Calculated properties

Compound & Space group & System & Functional & Remark & Result \\
\hline
the reaction Ni(CH2CHCH2)2* → Ni(CH2CHCH2)* + CH2CHCH2* on Si-terminated NiSi2(111) precovered with 5.2 CH3 per nm² & - & 1.15 nm² cell & optB88-vdW//rev-vdW-DF2 & the same calculation in rev-vdW-DF2 missed its lab check on clean surfaces' barriers; the barrier may be too high, as the path starts above the reactants' lowest state; the saddle has no imaginary mode on a rigid slab & activation barrier from the adsorbed reactant 0.39 eV; energy of the transition state relative to the gas-phase reactant -1.34 eV; energy of the transition state less that on the clean surface, both relative to the gas 1.49 eV \\
diamond cubic elemental silicon & - & Au-Sn pair (Au_Si–Sn_Si), total magnetization (μB): 1 for q = 0, 0 for q = -1 & HISS & - & mass-weighted displacement ΔQ between the charge states (0/-1) 2.47 amu^½ Å; largest displacement of an atom between the charge states (0/-1) 0.13 Å \\
wurtzite GaN & P63mc & P on N's site next to a vacancy of Ga, net spin 0 μB at charge -1 and 1 μB at charge -2 & HISS & the same atoms are lower as another defect; a lower electronic state was found; other motions may carry the capture; such barriers missed their lab check, and real ones can be far lower & Marcus capture barrier (hole capture at charge -2) 0.34 eV \\
rhodium monosilicide & Pnma, orthorhombic & vacancy-mediated migration of Ni, Rh-substitutional, in a pair with V_Rh, axes chosen so that c > a > b & r2SCAN & - & Bader charge of Ni (at the transition state) -0.26 e; magnetic moment of Ni (at the transition state) 0 μB; relaxation volume (at the transition state) -2.5 Å³; shortest Ni-Si distance (at the transition state) 2.12 Å; shortest Ni-Rh distance (at the transition state) 2.52 Å \\
α-quartz SiO2 & P3221 & Al on Si's site next to Al on Si's site, in its lowest form at each charge & HSE06 & not checked against measurements & change in formation energy at a hydrostatic volume change of -1.5% (charge 0) 80 meV; change in formation energy at a hydrostatic volume change of +1.5% (charge 0) -80 meV; change in formation energy at -2% biaxial strain in the (001) plane (charge 0) 281 meV; change in formation energy at +2% biaxial strain in the (001) plane (charge 0) -289 meV; change in formation energy at -1% strain under uniaxial stress along [100] in the most favourable orientation (charge 0) 28 meV; change in formation energy at +1% strain under uniaxial stress along [100] in the most favourable orientation (charge 0) -96 meV \\
gas-phase ligand transfer Co(acac)2 + SiCl4 -> Co(acac)Cl + SiCl3OC(CH3)(CHC(CH3)(O)) & - & acac: acetylacetonate & ωB97X-D3(BJ) & - & Co-O distance (reacting bond in the first reactant) 1.95 Å; Co-O Mayer bond order (reacting bond in the first reactant) 0.97; Hirshfeld charge on the Co in the first reactant 0.43 e; Si-Cl distance (reacting bond in the second reactant) 2.02 Å; Si-Cl Mayer bond order (reacting bond in the second reactant) 1.25; Hirshfeld charge on the Si in the second reactant 0.34 e \\
clean, symmetrically dimerized (2×1) diamond(100) surface & - & C atom (in C2H6ClSi; bonded to 3 H and Si; one of 2 alike) of reacted SiMe3Cl (split into C2H6ClSi (on C) and CH3 (on C)), adsorbate coverage of 0.99 per nm² & HSE06 ΔSCF on r2SCAN+rVV10 geometries & not checked against measurements; other products may be lower & core-level C 1s binding-energy shift (relative to C bonded to 3 H and Si in gaseous SiMe3Cl) -0.73 eV \\
the gas-phase reaction GaMe2(NiPr2) → GaHMe2 + iPrN=CMe2 & - & - & transition-state theory on ωB97M(2)//PBE0-D3(BJ) & not checked against measurements & log10 of the high-pressure rate constant in s⁻¹ (200 °C) -2.4; log10 of the high-pressure rate constant in s⁻¹ (300 °C) 0.4; log10 of the high-pressure rate constant in s⁻¹ (400 °C) 2.4 \\